- SiH₃ on θ = 0.25 ML O (hcp hollows, 2×2) on Ru(0001), molecular adsorption, coverage 0.99 nm⁻²: r2SCAN+rVV10 (remark: at best metastable, as a reacted form is lower in r2SCAN+rVV10) net Bader charge on the adsorbate 0.22 e, work function change on adsorption -0.11 eV, magnitude of the adsorbate's Hirshfeld spin moment 0.00 μB
- WO₃ (P2₁/c), interstitial sodium: r2SCAN with HSE06 band edges + a hydrogenic model with r2SCAN's band mass (remark: a lower state may be missing; the host's gap is unsure) transition level above valence band (+1/0) 3.09 eV, transition level below conduction band (+1/0) 0.01 eV
- chlorine-on-oxygen substitutional defect in InGaZnO₄ (amorphous, low density, 5.24 g/cm³), on a fourfold-coordinated O site with Ga (1.86, 1.90 Å) and Zn (2.03, 2.27 Å) neighbors in the defect-free host: HSE06 (relaxed in HSE06) (remark: a learned potential made the glass; not checked against measurements; one site in one model; the ion has left its site, so it's more like an interstitial near a neutral vacancy; a lower form of another sort isn't counted) transition level below conduction band (+1/-1) -0.17 eV
- gaseous IrCp, name: (cyclopentadienyl)iridium: B2GP-PLYP-D3(BJ)//ωB97X-D3(BJ) (remark: the singlet is spin-contaminated, so the true gap is probably about twice this) electronic energy of the singlet relative to the triplet 0.31 eV